Computed values

Within r²SCAN, La3AgO6 [P2/m] (remark: doubtful) is found to have a m_e* of 1.60 m₀.
Ti₃SrBa₂O₉ [Cm] ([001]–[100] shear strain: +4.5%) was studied in r²SCAN, where its m_e* equals 0.93 m₀.
AgRbF₆ [R-3] was studied in r2SCAN+rVV10 (remark: doubtful), where its m_e* equals 5.14 m₀.
GeIBr₂ [C2/m] was studied in TASK (remark: doubtful), where its m_e* equals 2.80 m₀.
Cs2ZnSi [Cmcm] (-3% biaxial strain in the (001) plane) was studied in HSE06, where its m_e* equals 0.48 m₀.
HfTe2I2 [P-1] was studied in r2SCAN+D3(BJ) (remark: doubtful), where its m_e* equals 1.02 m₀.
Ga₂SeTe₂ [Imm2] ([100] axis strained uniaxially by +0.75%) was studied in GLLB-SC, where its m_e* equals 0.16 m₀.
Li₂SiTeO₆ [R3] was studied in r²SCAN, where its m_e* equals 0.67 m₀.
Within PBEsol, CdI₃ [C2] (remark: doubtful) is found to have a m_e* of 0.68 m₀.
C₁₆H₁₂N₈S₂ [P-1] was studied in r2SCAN+D3(BJ)-ATM (remark: doubtful), where its m_e* equals 5.24 m₀.
cubic TaPb₂ScO₆ was studied in PBEsol, where its m_e* equals 0.27 m₀.
Within r²SCAN, Cd₃MnMg₄S₄Te₄ [Cm] ([010] axis strained uniaxially by +1.5%) is found to have a m_e* of 0.22 m₀.
Within optB88-vdW, AuLaO₂ [Pnnm] ((010) biaxial strain, ε = +1.5%) is found to have a m_e* of 0.47 m₀.
Within SCAN+rVV10, GaInAg₄B₂S₈ [C2] is found to have a m_e* of 0.20 m₀.
Within r²SCAN, Mo₂AgLuO₈ [P-3m1] (at 15 gigapascals) is found to have a m_e* of 1.49 m₀.
Bi₂O₂S (bismuth oxysulfide) [Pnnm] ((100) biaxial strain, ε = +1.5%) was studied in r²SCAN, where its m_e* equals 0.22 m₀.
Within r²SCAN, MoSr₂O₅ [C2] (remark: doubtful) is found to have a m_e* of 6.33 m₀.
Within LDA, Zn₄Mg₃Se₇ [R3m] is found to have a m_e* of 0.11 m₀.
Within r²SCAN, Al₂Ga₂ZnMgO₈ [Imm2] ((001) biaxial strain, ε = -1%) is found to have a m_e* of 0.33 m₀.
C₃H₉In [P4₂/n] (at 1.5 gigapascals) was studied in LDA, where its m_e* equals 0.84 m₀.
Within HSE06, Cs₂SH₂Br₄ [I4/mmm] is found to have a m_e* of 0.64 m₀.
Within HSE06+D3(BJ), C₄H₆Te₂ [Fdd2] (remark: doubtful) is found to have a m_e* of 1.80 m₀.
Within PBEsol, TaBiCa₂O₆ [Amm2] (remark: doubtful) is found to have a m_e* of 0.87 m₀.
Within PBEsol, SrBa₃Si₂O₈ [Amm2] is found to have a m_e* of 0.52 m₀.
Within PBEsol+D3(BJ)+SOC, Kr (krypton) [Fm-3m] ((111) biaxial strain, ε = +2%) is found to have a m_e* of 0.53 m₀. Experimentally, unstrained Kr (solid, Fm-3m) has an electron mass of 0.5 m_e (from Wannier series of methyl iodide impurity, impurity absorption spectra).
Within HISS, MgZn3Se4 [P-43m] is found to have a m_e* of 0.16 m₀.
Within PBEsol, BiBa₄I₅ [Immm] ([010]–[001] shear strain: +3.38%) is found to have a m_e* of 0.39 m₀.
PbGeSi₄N₈ [I-4] ([100]–[001] shear strain: +3%) was studied in PBEsol, where its m_e* equals 0.40 m₀.
Within r2SCAN+D3(BJ), Hf₄O₄TeS₃ [Pmm2] is found to have a m_e* of 0.37 m₀.
W3MoSe6Te2 [Pmm2] (+2.25% shear strain between [010] and [001]) was studied in optB88-vdW, where its m_e* equals 0.63 m₀.
RbLiMoO₄ (rubidium lithium molybdate) [P31c] ((0001) biaxial strain, ε = +1%) was studied in r²SCAN (remark: doubtful), where its m_e* equals 4.43 m₀.
Al₂Ga₄P₃As₃ [Pm] ([100] axis strained uniaxially by +1.2%) was studied in PBEsol+D3(BJ), where its m_e* equals 0.20 m₀.